Computed values

r2SCAN with HSE06 band edges predicts that a vanadium interstitial in magnesium vanadium nitride (Mg₂VN₃) (space group No. 36) (remark: further charges may be stable) has a zero-phonon line energy E_ZPL for capture of an electron by the defect with charge +3 of 1.74 eV, a relaxation energy E_rel (electron capture, initial charge +3) of 0.30 eV, a PL band maximum ħω_max for radiative capture of a CBM electron in charge state +3 of 1.44 eV and a luminescence band width at 300 K for capture of an electron by the defect with charge +3 of 0.38 eV. r2SCAN+rVV10 predicts that a (011)-oriented surface of silver tin telluride (Ag₂SnTe₃) (space group No. 44) (half a plane of Ag termination above Te) has an average surface energy of 0.35 J m-2 and an average of the principal surface stresses (mean of both faces, tension positive) of 0.1 N/m. PBE0 gives a Sn dopant on an In site paired with the In vacancy in InGaZnO₄ (indium gallium zinc oxide) (space group No. 10) (chemically ordered alloy) a pairing energy (Sn(In) (q = +1) + V(In) (q = -2) ⇌ (Sn(In)–V(In)) (q = -1), positive if bound) of 1.00 eV and a pairing energy (Sn(In) (q = +1) + V(In) (q = -3) ⇌ (Sn(In)–V(In)) (q = -2), positive if bound) of 1.22 eV. r2SCAN gives a (100)-oriented surface of Zr₃Fe intermetallic (space group No. 12) (Zr termination above 2 Zr) a vertical relaxation of surface zirconium (negative towards the centre of the slab) of -0.18 Å.